Calculated properties

Formula	Space group	Functional	Result
Ba3ScCO3F7	Cmcm	r2SCAN meta-GGA	me*[001] 19 m0
Mg5AgIn2Ga2	P4/mbm	r2SCAN meta-GGA	number of electrons in occupied 4d states per Ag atom 9.9; Ag 4d-band center vs. EF (occupied states) -5.59 eV; number of electrons in occupied 5s states per In atom 1.4; In 5s-band center vs. EF (occupied states) -5.16 eV; number of electrons in occupied 5p states per In atom 2.5; In 5p-band center vs. EF (occupied states) -2.92 eV
C11H15CrN2O10	C2/c	r2SCAN+rVV10 shifted to the HSE06 gap	direct absorption onset at α = 1 μm⁻¹ 3.92 eV; calculated E_onset − Eg 0.33 eV; direct absorption onset at α = 10 μm⁻¹ 4.57 eV; direct optical absorption coefficient α at λ = 589 nm 0.00 per μm; ideal solar cell efficiency for a 0.5 μm thick absorber with direct absorption only 0.2 %
Ti5Pd5Pt2	C2/m	r2SCAN meta-GGA	absorption cross section per unit volume of a small sphere in water from 400 to 700 nm 11 μm²/μm³; absorption cross section per unit volume of a small sphere in water from 700 to 1350 nm 4.4 μm²/μm³
TcLi2O4	I-42d	r2SCAN meta-GGA	convex hull distance ΔE_hull 53 meV atom⁻¹; atomization energy per atom 4.84 eV atom⁻¹; calculated density 3.45 g/cm³
PdMgEu	Pnma	r2SCAN meta-GGA	elastic modulus c11 81.7 GPa; elastic modulus c12 43.5 GPa; elastic modulus c13 33.4 GPa; elastic modulus c22 74.5 GPa; elastic modulus c23 45.2 GPa; elastic modulus c33 76.9 GPa
Rh4Sn3Si	Pm	r2SCAN meta-GGA	unscreened free-carrier plasma energy ħω_p 4.81 eV; minimum Drude plasma frequency over polarization directions 2.72 eV; lowest bulk plasmon energy 17.00 eV; solar-weighted absorptance of an optically thick sample 45 %; T_vis of a 10 nm film 29 %; spectral width of the hyperbolic regime 0.00 eV
C12H15N3S	P-1	r2SCAN+rVV10	electron effective mass for density of states calculations 2.0 m0; effective density of states at the conduction band edge at 300 K 6.9e+19 cm⁻³; splitting between the lowest and second-lowest conduction bands 0.52 eV; hole effective mass mh* 11 m0; density of states effective mass of holes 5.9 m0; effective DOS Nv (T = 300 K) 3.6e+20 cm⁻³
AlYO3	Pnma	r2SCAN meta-GGA	electron effective mass along a 1.1 m0; effective electron mass in the b direction 2.7 m0; me*[001] 4.3 m0
C4H4Br2O4	P21/c	r2SCAN+rVV10	CB effective mass me* at 13° from the a* direction 3.1 m0; effective electron mass in the b direction 4.5 m0; electron effective mass me* at 13° from c 6.0 m0
ZnAuMn	I4mm	r2SCAN meta-GGA	heat of formation -0.24 eV atom⁻¹
MoUBa2O6	Fm-3m	r2SCAN+U	atomic volume 15.4 Å³/atom
MoRbF6	Immm	HSE06 hybrid DFT	calculated lowest direct bandgap 2.23 eV
MnV2Te4	C2/m	r2SCAN meta-GGA	number of electrons in occupied 3d states per Mn atom 5.4; Mn 3d-band center vs. EF (occupied states) -3.90 eV; number of electrons in occupied 3d states per V atom 3.8; V 3d-band center vs. EF (occupied states) -1.76 eV; number of electrons in occupied 5s states per Te atom 1.8; Te 5s-band center vs. EF (occupied states) -11.57 eV
Mn4ZnC2P	P-6m2	r2SCAN meta-GGA	number of electrons in occupied 3p states per P atom 3.7; P 3p-band center vs. EF (occupied states) -5.04 eV
ReH6Cl12	P-1	r2SCAN+rVV10	site-projected magnetic moment of Re 0.59 Bohr magnetons
SnRhFeTi	F-43m	r2SCAN meta-GGA	L* value 76; a* coordinate in CIELAB color space -4; CIE b* -3; chroma C* 6
Al8AgSc2	P4/mmm	r2SCAN meta-GGA	dip position in the reflection spectrum 670 nm; reflectance at the dip 53 %
NbNa3Br7	Cm	r2SCAN+rVV10 shifted to the HSE06 gap	static refractive index n(0) 1.84; ion-clamped dielectric constant 3.37; refractive index at 589 nm 1.88; long-wavelength Δn 0.068; refractive-index anisotropy at 589 nm 0.082; direct absorption onset at α = 1 μm⁻¹ 1.67 eV
SbOF	P21/c	r2SCAN+rVV10	average electron effective mass 0.84 m0
OsBa2RbO6	P21/c	r2SCAN meta-GGA	magnitude of the Os spin magnetic moment with spin-orbit coupling 0.38 Bohr magnetons; net spin magnetic moment including spin–orbit interaction 0.93 μB per formula unit
NiTeO4	P21/c	r2SCAN+U	E(VB) − E(VB−1) in the spin channel of the valence-band maximum 0.00 eV
TlK4At5	I4/mmm	r2SCAN+rVV10	number of electrons in occupied 6p states per At atom 5.6; centre of gravity of the occupied At 6p states with respect to the top of the valence band -1.33 eV
weberite-type TaLa3O7	-	r2SCAN meta-GGA	compression modulus 149 GPa